We ran PBE on InSi2TaO8 (I-4m2) and found that its crystal density is 6.062 g/cm³, its ⟨d_NN⟩ is 1.729 angstrom, its a is 6.602 angstrom, its c lattice constant is 6.032 angstrom and its average distance from the In site to its 8 nearest neighbors is 2.257 angstrom.